Task: estimate the HSE06 (partly with r2SCAN force constants) + T-matrix and Boltzmann transport result for the point defect O_N in alpha-GaN (charge +1, no free-carrier scattering, averaged over directions) (remark: the same calculation in r2SCAN missed its lab check on dopants that give free carriers; the defect's scattering is probably a little low).
Answer: lattice thermal conductivity at room temperature for a defect concentration of 1 × 10¹⁷ cm⁻³ 239 W m-1 K-1, lattice thermal conductivity (LTC) with 1 × 10^18 defects/cm^3 at room temperature 238 W m-1 K-1, κph (T = 300 K, n_def = 1 × 10¹⁹ cm⁻³) 232 W m-1 K-1, 300 K lattice thermal conductivity at a defect density of 1E20 cm-3 194 W m-1 K-1 and phonon heat conductivity for 1 × 10²¹ defects per cubic centimeter at room temperature 117 W m-1 K-1

Q: What does ωB97M-V/SMD//B3LYP-D4 give for the first transition state in the aqueous cleavage of the Si-N bond of Si(NHSiH3)3-NH2 (a cluster model of silicon nitride) by HF with H3PO4 (3 further explicit waters, etchant at 1 mol/L, its parts already together, associative path; at this point: Si-O forms)?
A: The Wiberg bond index (WBI) for the Si-N bond to the departing group is 0.48, the net atomic charge of the silicon centre from intrinsic atomic orbitals is 1.74 e, the partial charge on the leaving nitrogen from intrinsic atomic orbital analysis is -0.76 e and the Wiberg index of the developing Si···O bond is 0.16.